Simulation summary

Pd3Pt3Mo, film, in (0001) orientation,, slab thickness of about 9 Å, indexed in the ordered cell, Pd atoms nearest the surface replaced with Cu by r²SCAN → electron work function 5.0 eV
Sc3RuGa2Al3 (P-62m), (10-10) surface, 17.2 Å film by PBEsol → electron work function 3.7 eV
Zn2CdMg2O5 (I-4m2), point defect Au(Mg), substituted fraction x = 1/10 by HISS (remark: doubtful) → calculated largest Eg near the Fermi energy 1.425 eV
gamma-PdCl2, 2D sheet, layer count 4 by r2SCAN+rVV10 → directionally averaged hole effective mass (harmonic mean) 1.280 m_e
InAl3Ag4Se8 (C2) by PBEsol → CBM effective mass 0.10 m_e
AuZr (P4/mmm), point defect Li(Au), substituted fraction x = 1/16 by r2SCAN+SOC (remark: doubtful: it includes the strain energy of another functional's geometry) → ΔE_sub 1.2 eV
Nb2CN (P63/mmc), (11-20) surface, 4.7 Å film by HSE06 → average DOS within approximately ±0.2 eV of the Fermi level 0.378 states/eV per atom
In2NaI3 (Immm), (001) surface, 14.3 Å thick layer by LDA → IP 4.9 eV
Mg2CuAl (P63/mmc), (11-20) surface, 10.9 Å film by HSEsol → calculated energy band gap 0.0 eV
Zr2SSe3 (Pmn21) by HSE06+D3 → calculated energy band gap 1.2 eV
CaAgBi (Cmc21), Pt substituting for Ag, 1 in 8 by PET-OMAD-S (machine-learned potential) → ΔE_sub -0.3 eV
KBaSb (F-43m), (110) surface, 11.5 Å film by HSE06 → conduction band minimum below the vacuum level 2.0 eV